Relaxed structures from a DFT study of interstitial Ti in Ge4Se3S (P-1)

They can include metastable forms and reference structures, such as a clean host or a free molecule. Learned potentials proposed many of the starting structures, and made any amorphous part.

A periodic cell (Ge72S18Se54Ti, charge +1, atomic moments summing to 0.8 μB), relaxed in r2SCAN+rVV10:
145
Lattice="7.2487 8.5952 -10.8559 7.1351 8.7137 10.8612 10.3895 -8.62 10.8881" pbc="T T T"
Ti 9.771 7.837 -7.195
Ge 7.379 6.986 -6.101
Ge 10.544 10.069 -6.077
Ge 10.103 7.53 -4.156
Ge 7.544 4.619 -4.105
Se 10.075 5.015 -3.863
S 12.417 8.022 -3.815
Se 10.566 2.158 -1.659
Se 12.986 5.08 -1.652
Se 9.494 7.921 -1.693
Se 4.675 2.162 -1.641
Se 7.111 5.055 -1.627
Se 11.867 10.822 -1.531
Ge 8.047 1.833 -1.443
Ge 13.921 1.819 -1.427
Ge 2.141 1.915 -1.425
Ge 7.004 7.57 -1.43
Ge 12.857 7.622 -1.43
Ge 11.781 13.367 -1.408
Ge 4.586 4.699 -1.345
Ge 10.49 4.694 -1.343
Ge 9.391 10.451 -1.321
Ge 11.866 1.017 1.33
Ge 10.863 6.813 1.339
Ge 16.717 6.83 1.348
Ge 5.976 0.985 1.355
Ge 17.707 0.977 1.413
Ge 8.487 3.878 1.399
Ge 14.36 3.906 1.42
Ge 13.281 9.722 1.408
Ge 15.673 12.697 1.4
Se 3.453 0.585 1.629
Se 9.343 0.668 1.607
Se 15.181 0.674 1.602
Se 5.956 3.552 1.631
Se 11.828 3.563 1.611
Se 8.353 6.433 1.586
Se 14.209 6.452 1.608
Se 10.751 9.351 1.643
Se 16.62 9.365 1.641
Se 13.142 12.271 1.643
Se 17.718 3.533 1.666
Se 15.609 15.24 1.706
S 4.256 -2.351 3.824
S 9.984 -2.258 3.76
Se 6.386 0.709 3.846
Se 12.255 0.686 3.826
S 8.924 3.536 3.77
S 14.774 3.542 3.79
S 3.148 3.585 3.841
Se 5.412 6.492 3.828
Se 11.266 6.453 3.839
Se 17.131 6.477 3.848
S 7.839 9.303 3.776
S 13.703 9.332 3.78
S 15.71 -2.277 3.879
Se 10.164 12.21 3.86
Se 16.045 12.279 3.876
Se 17.988 0.753 3.962
Ge 12.347 -1.864 4.121
Ge 8.932 1.115 4.101
Ge 14.78 1.101 4.094
Ge 11.314 3.886 4.099
Ge 17.157 3.916 4.136
Ge 5.536 3.965 4.115
Ge 7.93 6.885 4.073
Ge 13.793 6.901 4.097
Ge 10.219 9.667 4.12
Ge 16.08 9.712 4.124
Ge 12.674 12.615 4.128
Ge 6.575 -1.829 4.188
Ge 18.571 12.559 4.155
Ge 9.972 7.489 6.585
Ge 6.205 -3.994 6.718
Ge 12.042 -4.015 6.746
Ge 14.414 -1.068 6.715
Ge 8.668 -1.032 6.72
Ge 10.964 1.772 6.741
Ge 16.829 1.82 6.664
Ge 7.63 4.716 6.707
Ge 13.482 4.732 6.701
Ge 19.393 4.774 6.709
Ge 15.806 7.543 6.708
Ge 12.333 10.539 6.724
Ge 18.259 10.501 6.714
Ge 5.134 1.885 6.794
Se 8.721 -3.586 7.022
Se 14.565 -3.603 7.039
S 16.86 -0.667 7.003
Se 7.768 2.178 6.979
Se 13.511 2.186 6.995
Se 19.389 2.179 6.987
S 10.017 5.102 7.021
Se 18.321 7.948 7.013
Se 6.556 7.972 7.01
Se 12.445 7.973 6.964
S 14.723 10.92 7.038
S 11.049 -0.654 7.06
S 15.86 5.117 7.052
S 21.762 5.084 7.093
S 20.634 10.889 7.063
Se 9.387 8.049 9.131
Se 9.205 -6.461 9.234
Se 11.627 -3.559 9.245
Se 8.131 -0.678 9.207
Se 14.013 -0.685 9.202
Se 16.458 2.18 9.181
Se 7.068 5.072 9.205
Se 12.963 5.087 9.192
Se 18.836 5.052 9.198
Se 15.347 8.005 9.208
Se 21.217 7.993 9.232
Se 10.615 2.181 9.26
Ge 11.481 -1.01 9.432
Ge 10.451 4.719 9.386
Ge 16.314 4.72 9.417
Ge 12.859 7.616 9.45
Ge 9.117 -3.918 9.525
Ge 8.079 1.861 9.481
Ge 13.925 1.857 9.484
Ge 6.881 7.597 9.5
Ge 18.72 7.593 9.515
Ge 10.52 7.078 11.293
Ge 15.36 -1.82 12.217
Ge 20.167 3.93 12.245
Ge 14.255 3.983 12.23
Ge 12.995 -4.804 12.286
Ge 17.785 1.043 12.299
Ge 11.9 1.074 12.273
Ge 16.64 6.839 12.257
Ge 22.569 6.855 12.301
Se 12.868 -2.242 12.482
Se 15.259 0.722 12.501
Se 11.755 3.608 12.496
Se 17.651 3.581 12.477
Se 14.135 6.514 12.545
Se 20.055 6.468 12.507
S 12.354 0.688 14.648
Se 14.674 3.63 14.721
Ge 12.408 -1.729 14.971
Ge 14.729 1.073 14.991
Ge 17.198 4.037 14.965
Ge 14.432 -1.076 17.602
Ge 16.865 1.907 17.613
S 19.25 2.279 17.95

A periodic cell (Ge72S18Se54Ti, charge +4), relaxed in r2SCAN+rVV10:
145
Lattice="7.2487 8.5952 -10.8559 7.1351 8.7137 10.8612 10.3895 -8.62 10.8881" pbc="T T T"
S 5.505 6.401 -7.142
Se 7.837 9.273 -7.034
Ge 7.885 6.733 -6.842
Ge 10.351 9.584 -6.762
Ge 7.638 4.579 -4.296
Ge 9.962 7.621 -4.134
Se 10.116 5.054 -3.912
S 12.385 8.034 -3.851
Se 10.606 2.164 -1.692
Se 7.062 5.131 -1.697
Se 13.013 5.092 -1.659
Se 11.921 10.85 -1.67
Se 4.713 2.185 -1.64
Se 9.503 7.943 -1.628
Ge 8.088 1.833 -1.52
Ge 13.963 1.8 -1.473
Ge 2.175 1.897 -1.468
Ge 11.818 13.376 -1.531
Ge 4.539 4.715 -1.354
Ge 10.521 4.69 -1.435
Ge 12.874 7.63 -1.433
Ge 6.968 7.704 -1.425
Ge 9.379 10.482 -1.352
Ge 8.213 4.175 0.457
Ge 16.696 6.822 1.325
Ge 15.681 12.581 1.322
Ge 17.848 1.029 1.359
Ge 11.93 1.072 1.363
Ge 6.128 1.153 1.416
Ge 14.325 3.926 1.406
Ge 10.79 6.761 1.409
Ge 13.296 9.656 1.403
Se 13.164 12.223 1.527
Se 15.579 15.124 1.533
Se 3.592 0.725 1.611
Se 9.416 0.728 1.646
Se 15.32 0.686 1.586
Se 14.177 6.472 1.608
Se 10.757 9.331 1.617
Se 16.635 9.363 1.598
Se 11.803 3.604 1.658
Se 17.81 3.558 1.652
Se 6.093 3.71 1.798
Se 8.267 6.338 1.779
S 4.12 -2.2 3.76
S 10.018 -2.208 3.762
Se 12.356 0.708 3.849
S 14.81 3.547 3.771
Ti 7.251 4.982 3.779
Se 17.094 6.483 3.837
S 13.726 9.355 3.771
Se 10.236 12.294 3.818
Se 16.067 12.261 3.827
Se 6.474 0.744 3.878
S 2.969 3.45 3.949
S 9.05 3.476 3.899
Se 11.25 6.49 3.877
S 7.992 9.44 3.954
Ge 12.747 12.704 4.008
Ge 6.502 -1.833 4.101
Ge 12.411 -1.849 4.088
Ge 14.886 1.116 4.081
Ge 17.177 3.925 4.126
Ge 13.79 6.932 4.103
Ge 19.595 6.932 4.131
Ge 16.114 9.704 4.096
Ge 10.413 9.78 4.103
Ge 8.998 1.02 4.152
Ge 11.44 3.961 4.167
Ge 4.981 3.874 5.006
Ge 8.016 7.371 4.984
Ge 7.777 4.592 6.589
Ge 6.231 -3.973 6.686
Ge 8.738 -1.043 6.701
Ge 11.065 1.742 6.716
Ge 13.514 4.724 6.701
Ge 19.161 4.672 6.675
Ge 15.805 7.539 6.684
Ge 18.265 10.537 6.679
Ge 12.341 10.619 6.717
Ge 12.108 -3.918 6.764
Ge 14.543 -1.001 6.777
Ge 5.184 1.786 6.798
Ge 16.847 1.757 6.751
Ge 9.985 7.49 6.804
S 21.646 5.094 6.92
Se 12.395 8.009 6.949
Se 8.757 -3.583 7.019
Se 14.63 -3.551 7.036
Se 7.686 2.143 7.022
Se 13.569 2.185 7.024
Se 19.379 2.16 7.036
S 10.051 5.108 7.036
Se 18.313 7.977 6.978
S 14.76 10.906 6.99
S 20.652 10.915 7.022
S 11.106 -0.671 7.077
S 16.931 -0.656 7.098
S 15.886 5.122 7.059
Se 7.074 5.1 8.963
Se 21.272 7.973 9.077
Se 9.243 -6.466 9.186
Se 8.148 -0.681 9.196
Se 10.602 2.209 9.221
Se 12.965 5.116 9.2
Se 18.868 5.087 9.181
Se 9.461 8.025 9.164
Se 15.329 8.017 9.186
Se 11.662 -3.549 9.268
Se 14.039 -0.671 9.277
Se 16.462 2.224 9.253
Ge 16.338 4.768 9.44
Ge 9.148 -3.93 9.538
Ge 11.51 -1.003 9.467
Ge 13.952 1.869 9.544
Ge 10.471 4.729 9.502
Ge 6.982 7.601 9.457
Ge 12.829 7.642 9.504
Ge 18.773 7.622 9.476
Ge 8.116 1.832 9.598
Ge 14.282 4.041 12.179
Ge 20.181 3.975 12.212
Ge 15.342 -1.764 12.263
Ge 11.916 1.1 12.253
Ge 10.875 6.881 12.256
Ge 16.701 6.906 12.251
Ge 22.58 6.859 12.25
Ge 13.098 -4.679 12.374
Ge 17.83 0.987 12.378
Se 11.768 3.649 12.439
Se 12.845 -2.151 12.521
Se 15.297 0.765 12.542
Se 17.692 3.544 12.513
Se 20.058 6.522 12.452
Se 14.171 6.581 12.472
S 12.326 0.758 14.636
Se 14.686 3.703 14.69
Se 15.717 -2.068 14.81
Ge 11.349 4.085 14.933
Ge 14.696 1.163 14.997
Ge 17.213 4.101 14.984
Ge 14.363 -1 17.384
Ge 16.922 2.114 17.55
Se 16.9 -0.516 17.815
S 19.301 2.357 17.925

A periodic cell (Ge72S18Se54Ti, charge +2, atomic moments summing to 1.5 μB), relaxed in r2SCAN+rVV10:
145
Lattice="7.2487 8.5952 -10.8559 7.1351 8.7137 10.8612 10.3895 -8.62 10.8881" pbc="T T T"
Ti 9.788 7.824 -7.203
S 5.354 6.358 -7.005
Ge 7.418 6.955 -6.091
Ge 10.403 10.152 -5.989
Ge 10.117 7.497 -4.156
Ge 7.561 4.615 -4.116
Se 10.093 4.999 -3.852
S 12.458 7.963 -3.809
Se 10.582 2.152 -1.653
Se 9.506 7.928 -1.699
Se 11.906 10.842 -1.658
Se 4.697 2.162 -1.647
Se 7.133 5.066 -1.642
Se 13.021 5.058 -1.643
Ge 7.006 7.583 -1.453
Ge 11.758 13.412 -1.454
Ge 8.059 1.838 -1.439
Ge 13.933 1.83 -1.413
Ge 2.167 1.919 -1.437
Ge 4.608 4.703 -1.359
Ge 12.892 7.589 -1.397
Ge 10.517 4.679 -1.327
Ge 9.427 10.434 -1.345
Ge 11.879 1.056 1.328
Ge 10.871 6.824 1.33
Ge 16.728 6.858 1.333
Ge 5.991 1.008 1.367
Ge 17.75 1.024 1.411
Ge 8.484 3.898 1.405
Ge 14.358 3.93 1.415
Ge 13.313 9.723 1.416
Ge 15.702 12.702 1.387
Se 3.472 0.619 1.645
Se 9.365 0.693 1.606
Se 15.228 0.692 1.618
Se 5.949 3.574 1.62
Se 11.828 3.595 1.611
Se 8.357 6.459 1.576
Se 14.214 6.48 1.603
Se 10.774 9.365 1.587
Se 16.629 9.391 1.626
Se 13.165 12.277 1.617
Se 17.735 3.574 1.674
Se 15.634 15.243 1.698
S 7.849 9.339 3.748
S 4.295 -2.344 3.825
S 10.002 -2.23 3.765
Se 12.277 0.706 3.833
S 8.915 3.567 3.775
S 14.777 3.573 3.789
Se 5.423 6.52 3.824
Se 11.267 6.484 3.835
Se 17.135 6.507 3.836
S 13.72 9.357 3.781
Se 10.17 12.237 3.834
Se 6.412 0.709 3.853
S 3.145 3.673 3.911
Se 16.061 12.301 3.863
Se 18.037 0.776 3.964
Ge 12.369 -1.849 4.114
Ge 8.948 1.139 4.101
Ge 14.791 1.139 4.103
Ge 11.305 3.921 4.103
Ge 5.567 3.996 4.107
Ge 17.156 3.96 4.143
Ge 7.938 6.925 4.055
Ge 13.799 6.925 4.096
Ge 10.23 9.694 4.071
Ge 16.104 9.74 4.119
Ge 12.688 12.622 4.098
Ge 18.596 12.569 4.141
Ge 6.62 -1.834 4.158
Ge 16.808 1.809 6.595
Ge 9.973 7.504 6.563
Ge 6.226 -3.996 6.715
Ge 12.051 -3.999 6.747
Ge 14.422 -1.074 6.698
Ge 8.693 -1.031 6.714
Ge 10.995 1.762 6.699
Ge 7.556 4.803 6.71
Ge 13.459 4.754 6.689
Ge 19.361 4.864 6.705
Ge 15.804 7.558 6.702
Ge 12.346 10.549 6.713
Ge 18.283 10.51 6.714
Ge 5.159 1.76 6.778
Se 8.742 -3.577 7.018
Se 14.581 -3.599 7.027
S 16.88 -0.663 6.969
Se 7.625 2.224 6.971
Se 13.51 2.197 6.986
Se 19.359 2.239 6.974
S 9.966 5.115 6.996
S 15.843 5.134 7.033
Se 12.453 7.981 6.954
Se 18.327 7.958 7.012
S 14.74 10.927 7.035
S 11.076 -0.656 7.056
S 21.739 5.156 7.069
S 20.66 10.892 7.068
Se 16.461 2.202 9.131
Se 9.397 8.064 9.123
Se 11.649 -3.551 9.248
Se 8.153 -0.661 9.214
Se 14.046 -0.69 9.198
Se 10.55 2.224 9.201
Se 7.044 5.125 9.21
Se 12.938 5.096 9.179
Se 18.821 5.073 9.198
Se 15.358 8.009 9.208
Se 21.231 7.998 9.246
Se 9.216 -6.44 9.254
Ge 11.515 -1.005 9.434
Ge 16.295 4.741 9.4
Ge 10.42 4.754 9.36
Ge 12.864 7.626 9.439
Ge 9.136 -3.9 9.53
Ge 13.955 1.843 9.485
Ge 8.044 1.866 9.511
Ge 18.719 7.612 9.524
Ge 6.879 7.655 9.5
Ge 10.542 7.109 11.299
Ge 15.379 -1.801 12.211
Ge 11.911 1.101 12.25
Ge 14.272 4.003 12.212
Ge 20.171 3.972 12.221
Ge 13.012 -4.773 12.345
Ge 17.789 1.074 12.273
Ge 16.666 6.861 12.253
Ge 22.601 6.873 12.304
Se 12.883 -2.213 12.501
Se 15.265 0.743 12.47
Se 11.767 3.629 12.49
Se 17.653 3.614 12.463
Se 14.156 6.534 12.505
Se 20.08 6.504 12.485
S 12.367 0.719 14.625
Se 14.683 3.652 14.708
Ge 12.413 -1.689 14.977
Ge 14.75 1.097 14.965
Ge 17.21 4.063 14.956
Ge 14.426 -1.004 17.604
Ge 16.872 1.939 17.625
Se 16.947 -0.614 17.886
S 19.261 2.297 17.946

A periodic cell (Ge72S18Se54Ti, atomic moments summing to 1.5 μB), relaxed in r2SCAN+rVV10:
145
Lattice="7.2487 8.5952 -10.8559 7.1351 8.7137 10.8612 10.3895 -8.62 10.8881" pbc="T T T"
S 5.357 6.326 -7.053
Ti 9.886 7.958 -7.055
Ge 7.476 6.908 -6.097
Ge 10.903 10.127 -5.7
Ge 10.282 7.374 -4.269
Ge 7.548 4.551 -4.111
Ge 13.424 4.607 -4.066
S 12.508 7.76 -3.869
Se 10.079 4.89 -3.837
Se 9.528 7.897 -1.849
Se 11.917 10.875 -1.783
Se 4.683 2.139 -1.642
Se 10.567 2.092 -1.621
Se 7.123 5.043 -1.637
Se 13.019 4.978 -1.569
Ge 12.815 7.547 -1.532
Ge 7.045 7.572 -1.456
Ge 8.042 1.791 -1.417
Ge 13.913 1.837 -1.39
Ge 2.154 1.877 -1.423
Ge 4.602 4.684 -1.352
Ge 9.448 10.415 -1.442
Ge 10.513 4.623 -1.311
Ge 11.741 13.364 -1.275
Ge 10.891 6.78 1.321
Ge 5.988 0.937 1.375
Ge 11.892 0.995 1.361
Ge 8.535 3.857 1.385
Ge 14.387 3.887 1.45
Ge 16.74 6.804 1.366
Ge 13.326 9.684 1.403
Ge 15.709 12.689 1.399
Ge 17.767 0.93 1.503
Se 5.993 3.526 1.52
Se 9.368 0.648 1.62
Se 15.228 0.662 1.639
Se 11.857 3.539 1.637
Se 8.378 6.413 1.58
Se 14.227 6.438 1.636
Se 10.786 9.324 1.558
Se 13.168 12.238 1.61
Se 3.461 0.612 1.66
Se 17.775 3.49 1.724
Se 16.635 9.34 1.653
Se 15.646 15.21 1.799
S 4.294 -2.357 3.835
S 10.012 -2.28 3.786
S 8.945 3.527 3.762
S 14.799 3.517 3.82
Se 11.275 6.449 3.839
Se 5.452 6.495 3.833
S 7.88 9.289 3.767
S 13.716 9.315 3.782
Se 10.17 12.196 3.844
Se 6.391 0.691 3.869
Se 12.285 0.658 3.858
S 3.245 3.589 3.939
Se 17.144 6.453 3.869
Se 16.05 12.258 3.88
Se 18.052 0.72 4.028
Ge 5.603 3.983 3.982
Ge 12.379 -1.897 4.127
Ge 8.947 1.11 4.126
Ge 14.811 1.072 4.124
Ge 11.328 3.883 4.122
Ge 7.973 6.878 4.074
Ge 13.801 6.887 4.119
Ge 10.264 9.65 4.054
Ge 16.097 9.701 4.139
Ge 12.685 12.624 4.091
Ge 17.18 3.893 4.183
Ge 19.673 6.851 4.151
Ge 18.583 12.563 4.165
Ge 6.592 -1.86 4.273
Ge 9.974 7.4 6.63
Ge 14.429 -1.071 6.744
Ge 16.812 1.795 6.664
Ge 5.307 2.922 6.67
Ge 7.491 4.606 6.71
Ge 13.45 4.716 6.739
Ge 15.785 7.518 6.744
Ge 12.336 10.494 6.727
Ge 18.265 10.483 6.741
Ge 12.039 -4.037 6.776
Ge 8.649 -1.049 6.762
Ge 10.954 1.767 6.769
Ge 19.209 4.878 6.798
Ge 21.597 7.636 6.805
Se 7.82 2.07 6.92
Se 8.709 -3.61 7.036
Se 14.573 -3.615 7.033
S 16.857 -0.66 7.04
Se 13.529 2.17 7.011
Se 19.367 2.254 6.971
S 10.056 5.062 7.042
Se 12.45 7.938 6.985
Se 18.309 7.922 7.049
S 11.044 -0.667 7.071
S 15.83 5.107 7.092
S 14.722 10.842 7.064
S 20.631 10.865 7.097
S 21.537 5.241 7.219
Se 8.12 -0.728 9.246
Se 14.013 -0.707 9.234
Se 16.453 2.183 9.201
Se 7.015 5.061 9.22
Se 12.961 5.061 9.243
Se 9.381 8.009 9.167
Se 9.206 -6.482 9.272
Se 11.633 -3.576 9.266
Se 10.586 2.18 9.275
Se 18.746 5.061 9.291
Se 15.347 7.963 9.253
Se 21.191 8.006 9.297
Ge 11.476 -1.022 9.437
Ge 8.044 1.812 9.439
Ge 10.441 4.724 9.384
Ge 9.12 -3.942 9.533
Ge 13.937 1.833 9.502
Ge 16.233 4.711 9.475
Ge 6.86 7.584 9.503
Ge 12.853 7.591 9.479
Ge 18.678 7.606 9.568
Ge 10.517 7.071 11.375
Ge 15.377 -1.825 12.228
Ge 20.158 3.937 12.236
Ge 14.266 3.981 12.244
Ge 17.797 1.024 12.29
Ge 11.917 1.052 12.285
Ge 16.639 6.816 12.282
Ge 22.572 6.835 12.298
Ge 13.056 -4.86 12.432
Se 12.894 -2.271 12.543
Se 15.266 0.713 12.491
Se 11.767 3.583 12.521
Se 17.649 3.561 12.493
Se 20.049 6.468 12.497
Se 14.141 6.503 12.577
S 12.373 0.672 14.656
Se 14.679 3.614 14.736
Ge 14.755 1.066 14.987
Ge 17.206 4.022 14.987
Ge 16.847 1.897 17.639
Se 16.902 -0.658 17.901
S 19.241 2.252 17.963

A periodic cell (Ge72S18Se54Ti, charge -2, atomic moments summing to 1.5 μB), relaxed in r2SCAN+rVV10:
145
Lattice="7.2487 8.5952 -10.8559 7.1351 8.7137 10.8612 10.3895 -8.62 10.8881" pbc="T T T"
S 5.478 6.429 -7.053
Se 7.929 9.304 -7.104
Ge 7.844 6.725 -6.686
Ge 7.555 4.622 -4.104
Ge 13.41 4.61 -4.073
Ge 10.073 7.57 -4.127
Ge 12.243 10.561 -3.998
Se 8.995 10.628 -3.899
Se 10.069 5.004 -3.834
S 12.411 7.932 -3.774
S 11.751 13.302 -3.8
Se 10.576 2.143 -1.678
Se 4.676 2.201 -1.636
Se 13.018 4.986 -1.592
Se 7.102 5.058 -1.61
Se 9.471 7.935 -1.629
Ge 13.91 1.638 -1.492
Se 11.968 10.697 -1.488
Ge 11.823 13.316 -1.498
Ge 8.062 1.816 -1.436
Ge 2.146 1.888 -1.441
Ge 6.971 7.593 -1.382
Ge 12.801 7.584 -1.45
Ge 4.588 4.727 -1.345
Ge 10.493 4.659 -1.341
Ge 9.441 10.493 -1.34
Ge 6.093 1.073 1.305
Ge 11.879 1.089 1.341
Ge 17.789 1.06 1.253
Ge 8.492 3.932 1.434
Ge 10.927 6.837 1.361
Ge 15.622 12.604 1.388
Se 11.697 3.635 1.52
Ge 14.252 3.972 1.5
Ge 16.764 6.818 1.45
Ge 13.318 9.712 1.471
Se 3.573 0.627 1.572
Se 9.378 0.759 1.597
Se 5.918 3.639 1.57
Se 8.411 6.5 1.603
Se 14.231 6.535 1.61
Se 15.294 0.782 1.687
Se 10.799 9.369 1.671
Se 16.681 9.363 1.678
Se 13.107 12.264 1.66
Se 15.573 15.134 1.695
Se 17.806 3.55 1.786
S 4.208 -2.282 3.807
S 9.994 -2.09 3.791
Se 6.399 0.833 3.791
S 3.236 3.339 3.83
S 8.813 3.647 3.775
Se 5.633 6.315 3.8
S 7.881 9.367 3.798
S 13.756 9.355 3.835
Se 12.262 0.757 3.856
S 14.207 3.774 3.862
Se 17.084 6.403 3.926
Se 11.345 6.457 3.862
Se 16.049 12.256 3.885
Ge 6.634 -1.979 4.086
Ge 12.361 -1.743 4.146
Ge 3.246 0.892 4.071
Ge 8.895 1.272 4.108
Ge 5.807 3.637 4.102
Ge 11.541 3.898 4.065
Ge 8.109 6.942 4.101
Ge 13.845 6.916 4.111
Ge 10.245 9.768 4.148
Ge 12.655 12.712 4.134
Ge 14.815 1.472 4.183
Ge 17.224 3.145 4.229
Ge 16.139 9.693 4.164
Ge 19.439 6.98 4.314
Ge 19.252 4.107 5.54
Ge 15.811 7.494 6.65
Ge 9.904 7.581 6.725
Ge 18.282 10.501 6.688
Ge 12.358 10.551 6.738
Ge 12.018 -3.902 6.818
Ge 14.477 -0.977 6.817
Ge 8.608 -0.939 6.766
Ge 10.946 1.842 6.763
Ge 13.469 4.789 6.789
Ge 7.459 4.866 6.834
Ti 20.222 6.247 6.78
Ge 16.864 1.7 6.883
Se 8.686 -3.51 7.048
Se 14.547 -3.522 7.048
Se 7.558 2.302 7.02
S 15.873 5.085 7.037
Se 12.422 8.015 7.017
S 20.661 10.881 7.017
S 16.871 -0.688 7.138
S 11.015 -0.589 7.099
Se 13.489 2.232 7.065
S 9.975 5.192 7.081
S 14.741 10.922 7.059
Se 18.261 7.979 7.205
Se 18.938 5.099 9.033
Se 21.215 7.826 8.998
Se 15.333 8.008 9.177
Se 9.397 8.083 9.21
Se 9.19 -6.447 9.25
Se 11.587 -3.486 9.322
Se 8.095 -0.623 9.254
Se 13.959 -0.626 9.31
Se 16.451 2.237 9.322
Se 10.524 2.292 9.252
Se 12.973 5.134 9.263
Se 7.145 5.151 9.337
Ge 16.435 4.828 9.384
Ge 10.403 4.856 9.413
Ge 6.859 7.678 9.432
Ge 9.061 -3.896 9.549
Ge 11.415 -0.93 9.471
Ge 8.004 1.92 9.507
Ge 12.851 7.669 9.52
Ge 13.913 1.922 9.57
Ge 18.868 7.486 9.803
Ge 20.093 4.012 12.231
Ge 14.255 4.111 12.244
Ge 15.369 -1.791 12.261
Ge 17.764 1.123 12.342
Ge 10.866 6.79 12.305
Ge 22.587 6.945 12.315
Ge 16.677 6.95 12.255
Ge 13.059 -4.718 12.381
Ge 11.96 1.077 12.368
Se 14.135 6.678 12.398
Se 11.752 3.616 12.488
Se 17.57 3.674 12.546
Se 20.065 6.558 12.513
Se 15.275 0.697 12.682
Se 12.898 -2.203 12.779
Se 20.527 3.69 14.739
S 12.361 0.759 14.759
Se 14.505 4.146 14.755
Ge 11.344 4.029 14.982
Ge 17.041 4.236 15.033
Ge 14.767 1.203 15.165
Ge 14.845 -0.983 16.501
Ge 16.892 2.001 17.612
Se 17.016 -0.543 17.759
S 19.268 2.393 17.949

A periodic cell (Ge72S18Se54Ti, charge -1, atomic moments summing to 0.8 μB), relaxed in r2SCAN+rVV10:
145
Lattice="7.2487 8.5952 -10.8559 7.1351 8.7137 10.8612 10.3895 -8.62 10.8881" pbc="T T T"
S 5.469 6.428 -7.055
Se 7.826 9.301 -6.999
Ge 7.855 6.759 -6.697
Ge 10.363 9.583 -6.708
Ge 7.543 4.621 -4.103
Ge 13.426 4.57 -4.102
Ge 10.045 7.552 -4.138
Ge 12.326 10.372 -4.015
Se 8.964 10.717 -3.954
Se 10.066 5.008 -3.841
S 12.423 7.898 -3.771
S 11.854 13.303 -3.735
Se 10.594 2.117 -1.675
Se 9.449 7.966 -1.659
Se 4.687 2.193 -1.633
Se 13.016 4.976 -1.611
Se 7.1 5.072 -1.609
Se 11.964 10.674 -1.511
Ge 13.941 1.698 -1.439
Ge 8.078 1.809 -1.437
Ge 2.156 1.891 -1.442
Ge 4.592 4.719 -1.356
Ge 12.822 7.547 -1.414
Ge 6.943 7.615 -1.43
Ge 9.412 10.519 -1.399
Ge 10.496 4.638 -1.343
Ge 11.934 13.246 -1.35
Ge 6.044 1.074 1.344
Ge 11.841 1.105 1.332
Ge 17.788 1.087 1.405
Ge 8.465 3.944 1.449
Ge 10.87 6.848 1.372
Ge 16.711 6.8 1.39
Ge 15.629 12.592 1.392
Se 11.673 3.633 1.529
Ge 14.229 3.93 1.502
Ge 13.297 9.705 1.474
Se 3.517 0.691 1.64
Se 9.354 0.757 1.619
Se 5.916 3.634 1.629
Se 8.36 6.504 1.648
Se 14.193 6.499 1.625
Se 15.264 0.778 1.695
Se 16.651 9.339 1.676
Se 10.775 9.375 1.679
Se 13.113 12.252 1.664
Se 15.566 15.12 1.687
Se 17.801 3.594 1.841
S 4.169 -2.254 3.825
S 9.965 -2.103 3.813
Se 6.402 0.774 3.828
S 8.843 3.625 3.798
S 14.242 3.684 3.846
Se 5.51 6.318 3.837
S 13.732 9.339 3.835
S 7.86 9.362 3.819
Se 12.234 0.739 3.851
S 3.194 3.488 3.877
Se 11.309 6.463 3.867
Se 17.137 6.481 3.915
Se 16.044 12.245 3.89
Ge 6.578 -1.944 4.11
Ge 8.883 1.231 4.132
Ge 11.415 3.898 4.077
Ge 13.818 6.903 4.125
Ge 12.654 12.725 4.145
Ge 12.326 -1.767 4.175
Ge 14.702 1.365 4.182
Ge 5.688 3.719 4.156
Ge 8.028 6.948 4.159
Ge 16.112 9.706 4.172
Ge 10.235 9.763 4.16
Ge 17.204 3.916 4.349
Ge 19.377 4.33 5.7
Ge 15.913 7.483 6.695
Ge 9.931 7.581 6.732
Ge 18.321 10.409 6.696
Ge 12.363 10.551 6.738
Ge 12.03 -3.938 6.777
Ge 8.607 -0.96 6.772
Ge 14.488 -0.995 6.766
Ge 16.82 1.742 6.783
Ge 10.95 1.836 6.769
Ge 7.587 4.811 6.82
Ge 13.497 4.776 6.751
Se 8.689 -3.531 7.037
Se 14.556 -3.541 7.036
Se 7.612 2.24 7.04
Se 13.493 2.225 7.049
Se 12.442 8.012 7.021
S 20.685 10.836 7.041
S 16.872 -0.672 7.089
S 11.007 -0.593 7.086
S 15.916 5.079 7.055
S 10.027 5.173 7.098
S 14.741 10.917 7.064
Se 18.403 7.886 7.185
Ti 20.479 6.091 7.396
Se 13 5.121 9.241
Se 15.38 7.996 9.198
Se 9.413 8.08 9.208
Se 9.207 -6.45 9.255
Se 11.594 -3.51 9.275
Se 8.104 -0.647 9.267
Se 13.976 -0.641 9.259
Se 16.448 2.222 9.292
Se 10.542 2.27 9.266
Se 7.199 5.14 9.328
Se 18.926 5.063 9.283
Se 21.27 7.844 9.273
Ge 10.451 4.831 9.45
Ge 16.379 4.78 9.431
Ge 6.884 7.679 9.428
Ge 9.079 -3.909 9.542
Ge 11.442 -0.958 9.452
Ge 8.028 1.896 9.541
Ge 12.886 7.656 9.521
Ge 13.926 1.898 9.557
Ge 18.917 7.461 10.054
Ge 15.358 -1.768 12.211
Ge 20.081 3.982 12.238
Ge 14.237 4.116 12.217
Ge 11.919 1.147 12.311
Ge 10.836 6.854 12.321
Ge 16.643 6.949 12.292
Ge 22.591 6.948 12.32
Ge 13.019 -4.688 12.351
Ge 17.746 1.108 12.357
Se 14.118 6.675 12.43
Se 12.867 -2.139 12.477
Se 11.715 3.687 12.455
Se 20.056 6.534 12.544
Se 17.566 3.657 12.558
Se 15.253 0.699 12.697
S 12.284 0.849 14.704
Se 20.524 3.687 14.748
Se 14.509 4.053 14.719
Ge 12.376 -1.54 14.918
Ge 11.338 4.045 14.965
Ge 17.027 4.208 15.04
Ge 14.688 1.161 15.206
Ge 14.682 -1.055 16.583
Ge 16.876 1.988 17.603
Se 16.955 -0.548 17.764
S 19.262 2.362 17.941
